[DFT-r2SCAN] Pt3CrO8 (P63mc): average on-site force constant of Pt = 684 N/m, average on-site force constant of Cr = 295 N/m, average on-site force constant of O = 254 N/m